compound & method & remark & energy of the hard-core configuration [meV per b] \\
\hline
unstrained W–20Mo–10Re & PBE in a virtual crystal & counted from the easy core & 111 \\